DFT results

Task: estimate the PET-MAD-S 1.6 (machine-learned potential) result for CdHg3Mg4S2Se6 [Cm].
Answer: V/N 27 Å3/atom

Q: What does HSE06 give for Sc4ZrFe5 [P4/mmm] (under 6 GPa) (remark: doubtful)?
A: The computed energy band gap is 0.0 eV.

Task: estimate the MACE-MPA-0 (machine-learned potential) result for picotpaulite (Fe2TlS3) (remark: doubtful: it relaxed to a cell whose proportions differ from the given one's by over 8%).
Answer: heat of formation -0.4 eV/atom

Q: What does r2SCAN+D3(BJ) give for Sb2Ga2SSe5 [P-3m1]?
A: The density of states N(E) averaged over approximately EF ± 0.2 eV is 0.135 states/eV per atom.

Task: estimate the r2SCAN result for HfTiAsP [P63mc].
Answer: elastic stiffness constant C33 250.6 GPa, elastic stiffness constant C44 130.8 GPa, Poisson's ratio (Hill) 0.230, polycrystalline longitudinal sound velocity 5.738 km s⁻¹, transverse acoustic velocity vT in polycrystalline form 3.397 km s⁻¹ and ΘD (elastic) 431.5 K

Task: estimate the HSE06 result for RbKNaSb [P-3m1].
Answer: bulk modulus B0 14 GPa

Q: What does PBEsol give for NbZn2 [I4/mmm] (remark: without LO-TO splitting)?
A: The highest phonon wavenumber at q = 0 (without LO–TO splitting) is 216 cm-1.

Q: What does PBEsol give for ScNb4 [C2/m]?
A: The lowest optical phonon frequency at Γ (imaginary shown as negative) is 72.29 cm-1.

Q: What does r2SCAN give for Sb2RuFeO6 [Cm] (uniaxial strain ∥ [100]: -1.5%)?
A: The net magnetic moment μ is 0.6 μB per atom.

Task: estimate the SevenNet-0 (machine-learned potential) result for A-type Y2O3.
Answer: GH 37.36 GPa, Hill Young's modulus EH 103.0 GPa, elastic stiffness constant C11 230.9 GPa, elastic stiffness constant C12 137.0 GPa, elastic stiffness constant C13 97.40 GPa and elastic stiffness constant C33 174.3 GPa
Measurements on Y2O3 (Ia-3) find a Young's modulus of 170 GPa (ceramic). Measurements on Y2O3 (cubic, Ia-3) find a shear modulus of 66.3 GPa.

Q: What does rMS-RPBEl give for Hf8NiPd [P4/mmm]?
A: The density of states N(E) averaged over approximately EF ± 0.2 eV is 0.981 states/eV per atom.

Task: estimate the GLLB-SC result for Cu4I3Cl [P-43m] (-0.5% isotropic strain within the (001) plane).
Answer: hole conductivity effective mass (directional harmonic mean) 0.477 m₀

Q: What does r2SCAN-L give for PtCuF4 [Immm] (uniaxial strain ∥ [100]: +3%)?
A: The density of states N(E) averaged over approximately EF ± 0.2 eV is 0.382 states/eV per atom, the spin polarization ratio near the Fermi energy is -82.64 % and the largest on-site spin moment is 0.540 μB.

Q: What does r2SCAN give for NiCo2CuSn4 [C2/m]?
A: The V/N is 17 Å3/atom.

Q: What does HSE06+D3(BJ) give for AuCoCl3 [Cmc21]?
A: The computed energy band gap is 2.8 eV.

Q: What does MACE-MPA-0 (machine-learned potential) give for Mn2FePd6 [Fmmm] (shear strain of +3% between the [100] and [010] directions) (remark: not the ground state)?
A: The strain energy is 3.553 meV atom⁻¹ and the shear stress σs is 2.520 GPa.

Q: What does r2SCAN give for CoNi2InSb [P-6m2] (uniaxial strain ∥ [1-100]: +1.5%)?
A: The unit-cell parameter a is 4.176 Å, the c-axis lattice parameter is 5.146 Å, the volumetric mass density is 8.929 g cm⁻³, the mean distance to the closest neighbouring atom is 2.469 Å, the shortest center-to-vertex distance in the In coordination polyhedron is 2.573 Å and the maximum distance from In to its first-shell neighbors is 2.747 Å.

Q: What does optB88-vdW give for HfS2O6 [P-3m1]?
A: The computed energy band gap is 3.9 eV.

Task: estimate the PET-OMAD-S+D3(BJ) (machine-learned potential) result for AsNS2Cl6 [Immm].
Answer: heat of formation -0.3 eV/atom

Task: estimate the r2SCAN+rVV10 result for Sn5Se7 [P-3m1].
Answer: density of states N(E) averaged over approximately EF ± 0.4 eV 0.411 states/eV per atom

Q: What does PBEsol give for W2RhAl3 [R-3m]?
A: The heat of formation is -0.3 eV/atom.

Q: What does rigid-ion Morse (force field) give for TiMnO3 [R3c] (-2.4% biaxial strain in the (0001) plane)?
A: The strain energy is 14.90 meV atom⁻¹ and the average in-plane stress (tensile positive) is -9.405 GPa.

Q: What does r2SCAN give for Cu2HgTiS2Se2 [Fmm2]?
A: The average electron effective mass is 0.64 m₀.

Q: What does PET-OMat-S (machine-learned potential) give for LaZr2Pd2 [I4/mmm]?
A: The heat of formation is -0.5 eV/atom.